Calculated properties

compound	system	method	remark	⁷¹Ga C_Q [MHz]	EFG asymmetry parameter η
amorphous Ga-Zn oxide (Ga:Zn = 5:1)	Ga atom (with a share of the trapped electrons; neighbours O at 1.86, 1.91 and 1.93 Å; nearest metal Ga at 2.54 Å; 3.04 Å from the defect) at interstitial H (charge -1; as a hydroxyl; nearest metals Ga at 2.3 Å, Ga at 2.3 Å, Zn at 3.0 Å, Ga at 3.0 Å and Ga at 3.1 Å)	HSE06 on r2SCAN geometries	such values missed their lab check; a learned potential made the glass; the structure isn't a minimum in HSE06; metals trap two of the electrons	-18.7	0.42